First-principles data

We ran r2SCAN on triclinic YMo2Fe5Co5 (#2) and found that its n(Co 3d) per atom summed over filled states is 7.8 and its occupied Co 3d band center relative to the Fermi level is -2.60 eV.

We ran r2SCAN on tetragonal Na3Hg2 (#136) and found that its optical reflectivity R at 450 nm is 39 %, its optical reflectivity R at 550 nm is 73 %, its optical reflectivity R at 633 nm is 76 % and its optical reflectivity R at 650 nm is 76 %.

We ran r2SCAN on rhombohedral Ni3C and found that its bulk modulus B is 217 GPa.

When La2ZrIr4Ga3 (P-4m2) is calculated with r2SCAN, the elastic stiffness C11 is 190 GPa, the elastic stiffness C12 is 102 GPa, the elastic stiffness C13 is 110 GPa, the elastic stiffness C33 is 203 GPa, the elastic stiffness C44 is 24.8 GPa and the elastic stiffness C66 is 57.6 GPa.

We ran r2SCAN+rVV10 on C28H30N4O2S2 (P-1) and found that its magnitude of the S quadrupole coupling constant is 35.9 MHz and its highest pure quadrupole resonance frequency of sulfur is 19.1 MHz.

We ran r2SCAN+rVV10 on In(HF2)F2 (C2/c) and found that its conduction-band mass along the layers is 0.53 m_0, its DOS effective mass m_d* of the conduction band is 0.55 m_0, its effective density of states at the conduction band edge at 300 K is 1e+19 cm^-3, its ΔE to next CB is 2.95 eV, its m_h* is 3.6 m_0 and its hole mass m_h along the layers is 2.4 m_0.

When Zr3Pt2AuZn3 (P-62m) is calculated with r2SCAN, the Fermi-level density of states is 0.58 per eV per atom.

When tetragonal MnFe2 (#139) is calculated with r2SCAN, the n(Mn 3d) per atom summed over filled states is 5.7, the occupied Mn 3d band center relative to the Fermi level is -2.62 eV, the n(Fe 3d) per atom summed over filled states is 6.8 and the occupied Fe 3d band center relative to the Fermi level is -2.55 eV.